Simulation summary

Σ17(334)[1-10] symmetric tilt grain boundary of fcc aluminum
functional: r²SCAN
remark: not checked against measurements
W<sub>sep</sub> (to plain, relaxed crystal faces): 1.48 J/m^2
bulk cleavage energy on the grain boundary planes: 1.99 J/m^2

H at an interstitial site in amorphous InGaZnO<sub>4</sub> formed by cooling at 3 K/ps, number of atoms: 168, sample index: 2
functional: HSE06 (relaxed in HSE06)
remark: a learned potential made the glass; the activation energy is too high, to judge by measurements
percolation barrier for migration, referenced to the deepest site, charge +1: 1.45 eV

conversion of adsorbed CH<sub>2</sub>CHCHCH<sub>2</sub> and adsorbed oxygen into adsorbed CH<sub>2</sub>CHCHCH and adsorbed OH on Ru(10-11)
functional: harmonic transition-state theory on r²SCAN+rVV10//rev-vdW-DF2
remark: the same calculation in rev-vdW-DF2 missed its lab check on barriers
lg(k<sub>f</sub>/s⁻¹) at 200 °C, site-normalised, unit coverages: -1.0
lg(k<sub>f</sub>/s⁻¹) at 300 °C, site-normalised, unit coverages: 1.5
lg(k<sub>f</sub>/s⁻¹) at 400 °C, site-normalised, unit coverages: 3.3
log10 of the reverse rate constant in s⁻¹ at 300 °C, per site at unit coverages: 3.0

a free-standing (001) film of 6 cation layers cut from polar orthorhombic (Pca21) HfO2, polar axis c, 1×2 cell, with 2 × (OH⁻ added on the positive face and H⁺ added on the negative face), doped with 1 N for O and 1 F for O per 52 Å² cell, dopants in the outermost cation layer at the polarization's positive face
functional: r²SCAN on r²SCAN+rVV10 geometries
remark: not checked against measurements; includes a lasting rearrangement of the host; sensitive to the arrangement of H
change in vacuum-level discontinuity on dopant incorporation (surface with positive polarization charge minus surface with negative polarization charge): -0.24 eV

Rh thermal ALD on Rh(111) with RhH(CO)<sub>4</sub> as the precursor and CH<sub>3</sub>CH(CH<sub>3</sub>)OH as the co-reactant, doses: 10 Pa for 2 s then 100 Pa for 10 s, with 5 s purges
functional: a mean-field microkinetic model on rev-vdW-DF2 (worse than guessing on published processes)
remark: this model missed its lab check; the model has no sink for the precursor's carbon, so any that stays limits growth; unlimited, CVD-like growth from an endless supply of gas, with solid C favoured
net areal density of Rh atoms added per cycle at 100 °C: 8.0 atoms/nm²
net areal density of Rh atoms added per cycle at 200 °C: 5200 atoms/nm²
net areal density of Rh atoms added per cycle at 300 °C: 150000 atoms/nm²
net areal density of Rh atoms added per cycle at 400 °C: 140000 atoms/nm²

4H-SiC(0001) surface with all other sites capped by H, band of the bend of SiH bonded to three C (2 modes per cell) at the reacting site before the step Cl* + H* → HCl(g) (at two neighbouring top atoms (Si-Cl and Si-H)), slab model with a cell area of 1.0 nm²
functional: PBEsol
remark: less sure, as it couples to atoms that were held
intensity-weighted band center in the harmonic approximation: 739 cm⁻¹

theta-Al<sub>2</sub>O<sub>3</sub>, aluminum–oxygen divacancy (VAl–VO), defect charge 0, electron spin 1/2, Al site with 4 bonds to O averaging 1.77 Å plus O site with 3 bonds to Al averaging 1.83 Å, symmetry close to Cs
functional: PBEsol on HSE06 geometries
total net spin on aluminum atoms: -0.01 electrons
total net spin on oxygen atoms: 1.01 electrons

amorphous Ga-Zn-O with Ga:Zn = 1:5, O atom (neighbours Ga at 1.82 Å (which has 4 O), Zn at 1.95 Å (3 O), Zn at 1.99 Å (4 O); 2.47 Å from the defect) at an O vacancy (charge +1; the missing O was bonded to 1 Ga and 3 Zn; nearest metals Zn at 1.4 Å, Zn at 2.1 Å, Zn at 2.2 Å, Ga at 2.3 Å and Zn at 3.4 Å)
functional: HSE06 on r²SCAN geometries
remark: not checked against measurements; a learned potential made the glass; this form is never the stable one in HSE06
¹⁷O a<sub>iso</sub>: -29.2 MHz
principal ¹⁷O hyperfine coupling constant of smallest magnitude: -21.5 MHz
principal value of A(¹⁷O) with the second-largest magnitude: -21.9 MHz
principal ¹⁷O hyperfine coupling constant of largest magnitude: -44.1 MHz

Cu + Sr system (two neutral atoms in free space), lowest-energy electronic solution found, head-on encounter, energy as E<sub>CM</sub>
functional: scalar-relativistic PBE0
remark: not checked against measurements
distance of closest approach at 1 eV: 2.006 Å
distance of closest approach at 3 eV: 1.825 Å
distance of closest approach at 10 eV: 1.555 Å
distance of closest approach at 30 eV: 1.299 Å
distance of closest approach at 100 eV: 1.028 Å
distance of closest approach at 300 eV: 0.807 Å

(101)-oriented α-cristobalite SiO<sub>2</sub> capped with 4.9 OCH<sub>3</sub> per nm² of surface, butanethiol adsorbed, 1.63 nm² periodic slab model
functional: r²SCAN+rVV10
shift in the slab cell's dipole moment caused by adsorption (positive end towards vacuum counted as positive): -0.19 e Å
ΔE<sub>ZPE</sub> of adsorption: 0.03 eV
entropy of adsorption in the harmonic approximation at 250 °C and 1 bar: -170 J/(mol K)

C_i near the SiO<sub>2</sub>/4H-SiC interface, polar (0001) and (000-1) faces, Si face ((0001)) of 4H-SiC under SiO<sub>2</sub>, 6.8 Å into the 4H-SiC from interface 1, q = +2: bonded to 1 C + 2 Si, q = -2: bonded to 1 C + 3 Si
functional: HSE06
remark: one site in one model
total spin moment in charge state -1: 1 μ_B
nearest-neighbour distance of the C atom (C–C), q = -1: 1.427 Å
IAO atomic charge of C for the defect in charge state -1: -0.66 e
max. Hirshfeld spin per atom (C, q = -1): 0.46 μ_B

gaseous RuCl3Br, name: bromotrichlororuthenium
functional: ωB97M-V//ωB97X-D3(BJ)
remark: not checked against measurements
anion vertical detachment energy: 4.97 eV

ordered Hf<sub>0.5</sub>Zr<sub>0.5</sub>O<sub>2</sub> [Pc], La-on-Hf substitution (LaHf), polar orthorhombic phase, Hf and Zr in alternate (001) planes, charge +2, spin 3/2, about C1 symmetry, nucleus: La with 8 O at 2.29 to 2.95 Å, part of the defect, 4.66 Å from the atom with the most spin
functional: HSE06
remark: a lower, rearranged state exists; the defect's images may have set the spin's place
spin density integrated over the atom's Voronoi cell: 0.041 electrons
N<sub>s</sub>↑ − N<sub>s</sub>↓ in the atom's PAW sphere: 0.005 electrons
net p-electron spin within the atom's projector augmented-wave sphere: 0.027 electrons
d-projected spin magnetization within the atom's PAW sphere: 0.006 electrons
atomic f spin population ρ<sub>f</sub> (PAW sphere): 0.007 electrons

the gas-phase dissociative ionization e⁻ + SbOF2 → SbOF⁺ + F + 2 e⁻
functional: ωB97M-V//ωB97X-D3(BJ)
remark: not checked against measurements
0 K thermochemical limit for the reaction: 13.34 eV

intermediate of the gas-phase ligand exchange Pt(MeCp)(CH3)3 + Al(CH3)2Cl → Pt(MeCp)(CH3)2Cl + Al(CH3)3, in the singlet state, with the new bonds and those yet to be cleaved
functional: ωB97X-D3(BJ)
Al–C separation for the bond created by the reaction: 2.09 Å
Mayer bond order of the new Al–C bond made by the reaction: 0.73

thermal ALD of NiSi2 on Si-terminated NiSi2(111) from NiCp2, then SiHCl3, then H2, doses: 10 Pa for 2 s then 100 Pa for 10 s then 100 Pa for 10 s, with 5 s purges
functional: a mean-field microkinetic model on optB88-vdW//rev-vdW-DF2 (worse than guessing on published processes)
remark: this model missed its lab check; growth from the precursor alone may be false; the model has no sink for the precursor's carbon, so any that stays limits growth; saturation is unsure, as dense layers rebuild the surface; no growth of NiSi2, with solid C favoured; that may be false, as this functional puts deposition too far uphill; not yet steady
net areal density of Ni atoms added per cycle at 200 °C: 0.018 atoms/nm²
net areal density of Si atoms added per cycle at 200 °C: 0.00 atoms/nm²

2×1-reconstructed (100) face of silicon with one hydrogen atom chemisorbed on every dimer atom, band of the Si-H stretch of SiH bonded to three Si (one mode per cell) at the reacting site after the step Si-H* + HfBr4 → Si-HfBr3* + HBr, slab model with a cell area of 1.2 nm²
functional: r²SCAN+rVV10
remark: the product may have lower forms
average bond length for the stretching mode: 1.489 Å
Cartesian interatomic force constant along the bond: 16.3 eV/Å²

unmodified copper (111), ordered monolayer of the thiol C11H24S (R-SH → RS* + ½ H2, R = undecyl), areal density 4.55 nm⁻², 1-molecule supercell
functional: rev-vdW-DF2
remark: this kind of calculation missed its lab check; without the metal adatoms that real thiolates bind
monolayer thickness d between the uppermost atoms of the uncoated substrate and of the molecules, neglecting H: 13.0 Å

the second intermediate in the aqueous cleavage of the Si-Si bond of SiH2(OH)-SiF3 (a cluster model of silicon) by HF2⁻, 3 further explicit waters, etchant at 1 mol/L, associative path; at this point: with the bond broken and a new group on the center
functional: B3LYP-D4/C-PCM
distance between the central Si and the leaving Si: 5.418 Å
new-bond length d(Si–F): 1.628 Å
angle between the newly bound group and the leaving group at the reaction center: 45 deg

the reaction CH3CHNCH3* → CH3CNCH3* + H* on Al/Rh-terminated RhAl(110)
functional: RPBE//rev-vdW-DF2
remark: not checked against measurements
surface reaction energy ΔE, each adsorbate in its own cell: -0.48 eV

the reaction Zr(N(CH3)2)4* → Zr(N(CH3)2)3* + N(CH3)2* on Si-terminated ZrSi2(021) (axes c < a < b)
functional: rev-vdW-DF2
remark: this method puts whole depositions too far uphill
surface reaction energy ΔE, each adsorbate in its own cell: -1.02 eV

O interstitial in amorphous In-Zn-O (In:Zn = 5:1), peroxo site, q = 0 geometry: d(O–Zn) = 1.95 Å, d(O–In) = 2.36 Å, d(O′–Zn) = 2.12 Å, d(O′–In) = 2.15 Å
functional: HISS
remark: a learned potential made the glass; not checked against measurements, and a related check on crystals missed; a single hole may be bound too weakly; one site in one model
effective two-electron correlation energy (U_eff): -1.59 eV

PbAuY [F-43m], r2SCAN-optimized geometry
functional: PBEsol + Boltzmann transport with a constant mean free path
remark: not checked against measurements; its Fermi surface is small, so slight doping could change this greatly; it has a gap, or nearly one, in some functional, so may be no metal
orbital contribution to the transverse MR ratio (3-axis avg., B·λ = 100 T·nm): 8.4 %
orbital contribution to the transverse MR ratio (3-axis avg., B·λ = 1000 T·nm): 220 %
three-axis-averaged longitudinal orbital magnetoresistance at Bλ = 100 T·nm: 4.2 %
three-axis-averaged longitudinal orbital magnetoresistance at Bλ = 1000 T·nm: 23 %

HfO<sub>2</sub> in the tetragonal P42/nmc structure with Pb replacing 6.25% of the cations, charge-balanced by vacancies on 3.12% of the O sites, fully relaxed, single Hf<sub>30</sub>Pb<sub>2</sub>O<sub>62</sub> SQS
functional: PBEsol
remark: the same calculation in r2SCAN+rVV10 missed its lab check; the tetragonal cell is distorted, and is tetragonal only on average
relative energy with respect to the ferroelectric Pca2_1 phase: 14.4 meV per formula unit